{"compound": "amorphous ternary oxide containing indium and gallium in a mole ratio of 1 to 2", "system": "In atom (with a share of the trapped electrons; neighbours O at 2.14, 2.20, 2.28, 2.34, 2.53 and 2.62 Å; nearest metal In at 2.69 Å; 2.66 Å from the defect) at interstitial H (charge -1; as a hydroxyl; nearest metals Ga at 2.4 Å, Ga at 2.6 Å, In at 2.7 Å, Ga at 2.9 Å and In at 2.9 Å)", "method": "r2SCAN", "remark": "a learned potential made the glass; metals trap two of the electrons, and in HSE06 such forms are almost never as stable as charge +1; includes a lasting rearrangement of the glass", "gain of s electrons in the atom's sphere (relative to the same atom without the defect)": 0.09}
{"compound": "amorphous In-Ga-Zn-O (In:Ga:Zn = 2:1:2)", "system": "In atom (with a share of the trapped electrons; neighbours O at 2.14, 2.20 and 2.27 Å; nearest metal In at 2.84 Å; 3.62 Å from the defect) at interstitial H (charge -1; as a hydroxyl; nearest metals Zn at 2.5 Å, In at 2.7 Å, In at 2.8 Å, In at 3.0 Å and Zn at 3.1 Å)", "method": "r2SCAN", "remark": "a learned potential made the glass; metals trap two of the electrons, and in HSE06 such forms are almost never as stable as charge +1; includes a lasting rearrangement of the glass", "gain of s electrons in the atom's sphere (relative to the same atom without the defect)": 0.22}
{"compound": "amorphous ternary oxide containing indium and gallium in a mole ratio of 1 to 5", "system": "Ga atom (with a share of the trapped electrons; neighbours O at 1.86, 1.93 and 1.98 Å; nearest metal Ga at 2.44 Å; 1.39 Å from the defect) at an O vacancy with one H 3.0 Å away (charge -1; as H on metal; the missing O was bonded to 3 Ga; the metals nearest to the vacant site are Ga at 1.4 Å, Ga at 1.7 Å, Ga at 2.2 Å, Ga at 3.5 Å and Ga at 3.5 Å)", "method": "r2SCAN", "remark": "a learned potential made the glass; metals trap two of the electrons, and in HSE06 such forms are almost never as stable as charge +1; includes a lasting rearrangement of the glass", "gain of s electrons in the atom's sphere (relative to the same atom without the defect)": 0.14}
{"compound": "non-crystalline InGaZnO4 formed by cooling at 3 kelvin per picosecond", "system": "In atom (with a share of the trapped electrons; neighbours O at 2.17, 2.19, 2.23, 2.38 and 2.50 Å; nearest metal In at 2.86 Å; 1.93 Å from the defect) at an O vacancy holding one H (charge -1; as H on metal; the missing O was bonded to 2 In and 1 Zn; nearest metals In at 1.8 Å, In at 1.9 Å, Zn at 2.2 Å, Ga at 3.3 Å and Zn at 3.5 Å)", "method": "r2SCAN", "remark": "a learned potential made the glass; it may ionize in a larger cell; metals trap two of the electrons, and in HSE06 such forms are almost never as stable as charge +1", "gain of s electrons in the atom's sphere (relative to the same atom without the defect)": 0.10}
{"compound": "amorphous In-Ga-Zn-O (In:Ga:Zn = 1:3:2)", "system": "Ga atom (with a share of the trapped electrons; neighbours O at 1.84, 1.85 and 1.90 Å; nearest metal Ga at 2.66 Å; 1.54 Å from the defect) at an O vacancy (charge 0; the missing O was bonded to 2 Ga and 1 Zn; nearest metals Ga at 1.5 Å, Ga at 1.6 Å, Zn at 1.9 Å, Ga at 3.5 Å and Zn at 3.5 Å)", "method": "r2SCAN", "remark": "a learned potential made the glass", "gain of s electrons in the atom's sphere (relative to the same atom without the defect)": 0.05}
{"compound": "amorphous In-Ga-Zn-O (In:Ga:Zn = 3:1:1)", "system": "Ga atom (with a share of the trapped electrons; neighbours O at 1.91, 1.91 and 2.01 Å; nearest metal In at 2.86 Å; 1.44 Å from the defect) at an O vacancy with one H 2.9 Å away (charge -1; as H on metal; the missing O was bonded to 2 In, 1 Ga and 1 Zn; the metals nearest to the vacant site are Ga at 1.4 Å, In at 2.0 Å, In at 2.2 Å, Zn at 2.4 Å and Ga at 3.2 Å)", "method": "r2SCAN", "remark": "a learned potential made the glass; the structure isn't a minimum in HSE06; it may ionize in a larger cell; metals trap two of the electrons, and in HSE06 such forms are almost never as stable as charge +1", "gain of s electrons in the atom's sphere (relative to the same atom without the defect)": 0.14}
{"compound": "amorphous In-Ga-Zn oxide (In:Ga:Zn = 10:1:1)", "system": "In atom (with a share of the trapped electrons; neighbours O at 2.20, 2.29, 2.30, 2.37 and 2.38 Å; nearest metal Ga at 2.80 Å; 2.0 Å from the defect) at an O vacancy with one H 3.3 Å away (charge -1; as H on metal; the missing O was bonded to 2 Ga and 1 Zn; the metals nearest to the vacant site are Ga at 1.6 Å, In at 2.0 Å, Ga at 2.2 Å, Zn at 3.3 Å and In at 3.7 Å)", "method": "r2SCAN", "remark": "a learned potential made the glass; it may ionize in a larger cell; metals trap two of the electrons, and in HSE06 such forms are almost never as stable as charge +1; includes a lasting rearrangement of the glass", "gain of s electrons in the atom's sphere (relative to the same atom without the defect)": 0.10}
{"compound": "amorphous ternary oxide containing gallium and zinc in a mole ratio of 2 to 1", "system": "Ga atom (with a share of the trapped electrons; neighbours O at 1.89, 1.91 and 1.94 Å; nearest metal Ga at 2.72 Å; 1.71 Å from the defect) at an O vacancy (charge 0; the missing O was bonded to 2 Ga and 1 Zn; nearest metals Ga at 1.5 Å, Ga at 1.7 Å, Zn at 2.6 Å, Zn at 3.2 Å and Ga at 3.6 Å)", "method": "r2SCAN", "remark": "a learned potential made the glass", "gain of s electrons in the atom's sphere (relative to the same atom without the defect)": 0.09}
{"compound": "amorphous In-Ga-Zn-O (In:Ga:Zn = 2:3:1)", "system": "In atom (with a share of the trapped electrons; neighbours O at 2.10, 2.10, 2.29, 2.42 and 2.51 Å; nearest metal In at 2.88 Å; 3.04 Å from the defect) at interstitial H (charge -1; as a hydroxyl; nearest metals Ga at 2.5 Å, In at 2.6 Å, In at 2.7 Å, In at 3.0 Å and In at 3.2 Å)", "method": "r2SCAN", "remark": "a learned potential made the glass; it may ionize in a larger cell; metals trap two of the electrons, and in HSE06 such forms are almost never as stable as charge +1", "gain of s electrons in the atom's sphere (relative to the same atom without the defect)": 0.12}
{"compound": "amorphous In-Ga-Zn-O (In:Ga:Zn = 1:2:1)", "system": "In atom (with a share of the trapped electrons; neighbours O at 2.13, 2.19 and 2.25 Å; nearest metal Ga at 2.88 Å; 2.83 Å from the defect) at interstitial H (charge -1; as a hydroxyl; nearest metals Ga at 2.4 Å, Ga at 2.4 Å, In at 2.8 Å, Ga at 2.9 Å and Ga at 3.0 Å)", "method": "r2SCAN", "remark": "a learned potential made the glass; it may ionize in a larger cell; metals trap two of the electrons, and in HSE06 such forms are almost never as stable as charge +1; includes a lasting rearrangement of the glass", "gain of s electrons in the atom's sphere (relative to the same atom without the defect)": 0.29}
{"compound": "amorphous In-Ga-Zn-O (In:Ga:Zn = 1:4:1)", "system": "Ga atom (with a share of the trapped electrons; neighbours O at 1.97, 2.01 and 2.04 Å; nearest metal Zn at 2.90 Å; 1.65 Å from the defect) at an O vacancy with one H 3.1 Å away (charge -1; as H on metal; the missing O was bonded to 3 Ga; the metals nearest to the vacant site are Ga at 1.6 Å, Ga at 2.3 Å, Ga at 2.6 Å, Ga at 3.0 Å and Zn at 3.2 Å)", "method": "r2SCAN", "remark": "a learned potential made the glass; it may ionize in a larger cell; metals trap two of the electrons, and in HSE06 such forms are almost never as stable as charge +1; includes a lasting rearrangement of the glass", "gain of s electrons in the atom's sphere (relative to the same atom without the defect)": 0.27}
{"compound": "amorphous In2O3", "system": "In atom (with a share of the trapped electrons; neighbours O at 2.15, 2.20, 2.21 and 2.29 Å; nearest metal In at 2.78 Å; 3.07 Å from the defect) at interstitial H (charge -1; as a hydroxyl; nearest metals In at 2.5 Å, In at 2.6 Å, In at 2.7 Å, In at 2.9 Å and In at 3.0 Å)", "method": "r2SCAN", "remark": "a learned potential made the glass; it may ionize in a larger cell; metals trap two of the electrons, and in HSE06 such forms are almost never as stable as charge +1", "gain of s electrons in the atom's sphere (relative to the same atom without the defect)": 0.16}
{"compound": "amorphous In-Ga-Zn-O (In:Ga:Zn = 2:1:1)", "system": "Ga atom (with a share of the trapped electrons; neighbours O at 1.84, 1.96 and 2.04 Å; nearest metal In at 2.66 Å; 1.62 Å from the defect) at an O vacancy with one H 3.4 Å away (charge -1; as H on metal; the missing O was bonded to 3 In and 1 Zn; the metals nearest to the vacant site are Ga at 1.6 Å, In at 1.7 Å, In at 2.4 Å, Zn at 3.0 Å and In at 3.6 Å)", "method": "r2SCAN", "remark": "a learned potential made the glass; metals trap two of the electrons, and in HSE06 such forms are almost never as stable as charge +1", "gain of s electrons in the atom's sphere (relative to the same atom without the defect)": 0.13}
{"compound": "amorphous ternary oxide containing indium and zinc in a mole ratio of 2 to 1", "system": "In atom (with a share of the trapped electrons; neighbours O at 2.02, 2.06, 2.13 and 2.14 Å; nearest metal In at 3.05 Å; 3.73 Å from the defect) at an O vacancy (charge 0; the missing O was bonded to 3 In and 1 Zn; nearest metals In at 1.6 Å, Zn at 1.8 Å, In at 2.0 Å, In at 2.9 Å and In at 3.7 Å)", "method": "r2SCAN", "remark": "a learned potential made the glass; includes a lasting rearrangement of the glass", "gain of s electrons in the atom's sphere (relative to the same atom without the defect)": 0.07}
{"compound": "amorphous In-Ga oxide (In:Ga = 1:1)", "system": "In atom (with a share of the trapped electrons; neighbours O at 2.18, 2.19, 2.22, 2.31 and 2.49 Å; nearest metal Ga at 2.79 Å; 4.82 Å from the defect) at an O vacancy holding one H (charge -1; as H on metal; the missing O was bonded to 1 In and 2 Ga; nearest metals Ga at 1.7 Å, In at 2.0 Å, Ga at 3.0 Å, Ga at 3.5 Å and Ga at 3.5 Å)", "method": "r2SCAN", "remark": "a learned potential made the glass; it may ionize in a larger cell; metals trap two of the electrons, and in HSE06 such forms are almost never as stable as charge +1; includes a lasting rearrangement of the glass", "gain of s electrons in the atom's sphere (relative to the same atom without the defect)": 0.10}
{"compound": "amorphous In-Ga-Zn-O (In:Ga:Zn = 1:1:4)", "system": "Zn atom (with a share of the trapped electrons; neighbours O at 1.99, 1.99 and 2.10 Å; nearest metal In at 2.63 Å; 2.35 Å from the defect) at interstitial H (charge -1; as a hydroxyl; nearest metals Zn at 2.3 Å, Zn at 2.7 Å, Zn at 2.7 Å, Ga at 2.8 Å and In at 2.8 Å)", "method": "r2SCAN", "remark": "a learned potential made the glass; metals trap two of the electrons, and in HSE06 such forms are almost never as stable as charge +1; includes a lasting rearrangement of the glass", "gain of s electrons in the atom's sphere (relative to the same atom without the defect)": 0.09}
{"compound": "amorphous ternary oxide containing gallium and zinc in a mole ratio of 5 to 1", "system": "Ga atom (with a share of the trapped electrons; neighbours O at 1.89, 1.94 and 1.95 Å; nearest metal Ga at 2.49 Å; 2.39 Å from the defect) at interstitial H (charge -1; as a hydroxyl; nearest metals Ga at 2.4 Å, Ga at 2.5 Å, Ga at 2.6 Å, Ga at 2.6 Å and Ga at 2.9 Å)", "method": "r2SCAN", "remark": "a learned potential made the glass; metals trap two of the electrons; includes a lasting rearrangement of the glass", "gain of s electrons in the atom's sphere (relative to the same atom without the defect)": 0.12}
{"compound": "amorphous In-Ga-Zn-O (In:Ga:Zn = 5:1:6)", "system": "In atom (with a share of the trapped electrons; neighbours O at 2.11, 2.14, 2.23 and 2.51 Å; nearest metal Zn at 2.83 Å; 1.56 Å from the defect) at an O vacancy with one H 3.3 Å away (charge -1; as H on metal; the missing O was bonded to 2 In and 2 Zn; the metals nearest to the vacant site are In at 1.6 Å, Zn at 1.8 Å, Zn at 2.0 Å, Zn at 2.3 Å and Zn at 3.6 Å)", "method": "r2SCAN", "remark": "a learned potential made the glass; it may ionize in a larger cell; metals trap two of the electrons, and in HSE06 such forms are almost never as stable as charge +1", "gain of s electrons in the atom's sphere (relative to the same atom without the defect)": 0.13}
{"compound": "amorphous In-Ga-Zn-O (In:Ga:Zn = 3:2:1)", "system": "Zn atom (with a share of the trapped electrons; neighbours O at 1.91, 1.97 and 2.06 Å; nearest metal Ga at 2.52 Å; 2.91 Å from the defect) at interstitial H (charge -1; as a hydroxyl; nearest metals Ga at 2.4 Å, In at 2.8 Å, Zn at 2.9 Å, Zn at 3.0 Å and Ga at 3.6 Å)", "method": "r2SCAN", "remark": "a learned potential made the glass; it may ionize in a larger cell; metals trap two of the electrons, and in HSE06 such forms are almost never as stable as charge +1; includes a lasting rearrangement of the glass", "gain of s electrons in the atom's sphere (relative to the same atom without the defect)": 0.07}
{"compound": "amorphous In-Ga-Zn-O (In:Ga:Zn = 5:1:3)", "system": "Zn atom (with a share of the trapped electrons; neighbours O at 1.95, 1.99 and 2.05 Å; nearest metal In at 2.54 Å; 4.71 Å from the defect) at interstitial H (charge -1; as a hydroxyl; nearest metals Zn at 2.3 Å, In at 2.6 Å, Ga at 2.8 Å, In at 2.9 Å and Zn at 3.0 Å)", "method": "r2SCAN", "remark": "a learned potential made the glass; it may ionize in a larger cell; metals trap two of the electrons, and in HSE06 such forms are almost never as stable as charge +1", "gain of s electrons in the atom's sphere (relative to the same atom without the defect)": 0.07}
{"compound": "amorphous ternary oxide containing indium and zinc in a mole ratio of 5 to 1", "system": "In atom (with a share of the trapped electrons; neighbours O at 2.07, 2.26 and 2.28 Å; nearest metal In at 2.93 Å; 2.61 Å from the defect) at interstitial H (charge -1; as a hydroxyl; nearest metals In at 2.6 Å, In at 2.6 Å, In at 2.7 Å, Zn at 2.9 Å and In at 2.9 Å)", "method": "r2SCAN", "remark": "a learned potential made the glass; it may ionize in a larger cell; metals trap two of the electrons, and in HSE06 such forms are almost never as stable as charge +1; includes a lasting rearrangement of the glass", "gain of s electrons in the atom's sphere (relative to the same atom without the defect)": 0.23}